First-principles data

Compound	Space group	Method	Remark	Result
tetragonal La$_2$Ni$_3$ZnSi$_4$	P-4m2, no. 115	r²SCAN	-	modulus of elasticity in shear 72.4 GPa; tensile modulus 182 GPa; lateral contraction ratio ν 0.25; mass density 6.34 g/cm^3; K 123 GPa; Ranganathan–Ostoja-Starzewski anisotropy index 0.38
CmZnAl3	I4mm	r²SCAN	-	total moment μ$_{tot}$ 0.00 μB per formula unit
Nb5VRu4	C2/m	r²SCAN	metallic, and in good metals electrons carry most of the heat	Pugh ratio (K/G) 2.50; longitudinal speed of sound 5.99 km/s; transverse speed of sound 3.06 km/s; Debye sound velocity v$_D$ 3.43 km/s; θ$_D$ 407 K; κ$_{ph}$,min 1.1 W/m-K
Sr3Ge2P4	P21/c	r2SCAN+rVV10	-	Pugh ratio (K/G) 1.45; longitudinal speed of sound 5.18 km/s; transverse speed of sound 3.11 km/s; Debye sound velocity v$_D$ 3.44 km/s; θ$_D$ 349 K; κ$_{ph}$,min 0.74 W/m-K